{"formula": "lanthanum aluminum silicide (LaAl2Si2)", "sg": "P-3m1", "xc": "DFT-PBEsol", "remark": "without LO-TO splitting", "highest Γ-point phonon frequency [cm^-1]": 371}
{"formula": "CaLaPdZn2", "sg": "Imm2", "case": "+2.4% biaxial strain in the (100) plane, other dimensions held", "xc": "SevenNet-l3i5 (machine-learned potential)", "remark": "without LO-TO splitting", "highest Γ-point phonon frequency [cm^-1]": 193}
{"formula": "intermetallic Mg4Zn2In", "sg": "R-3m", "xc": "PET-MAD-S 1.6 (machine-learned potential)", "remark": "without LO-TO splitting", "highest Γ-point phonon frequency [cm^-1]": 250}
{"formula": "scandium gallium nitride (Sc2GaN3)", "sg": "Immm", "xc": "PET-OMAD-S (machine-learned potential)", "remark": "without LO-TO splitting", "highest Γ-point phonon frequency [cm^-1]": 606}